First-principles data

ordered Mg0.5Hg0.5S0.75Se0.25 in R3m, #160, (11-20)-oriented surface, slab thickness = 4.2 Å / PBE+D3(BJ) / theoretical VBM–CBM gap: 2.43 eV
Co3Au in Pm-3m, (111) surface, 4.2 Å film / PBEsol / average distance from each atom to its closest neighbor: 2.413 Å / slab thickness between the outermost nuclei: 2.349 Å / shortest nearest-neighbor distance: 2.355 Å
SnO2, (001) film, about 8 Å thick, with V for the outermost Sn / PBE / electron affinity (EA): 4.65 eV
InSc2N3 in P3m1, #156 / LDA / unit-cell parameter a: 3.436 Å / lattice constant c: 8.323 Å / density ρ: 4.815 g/cm3 / average distance from each atom to its closest neighbor: 2.078 Å / shortest nearest-neighbor distance: 2.059 Å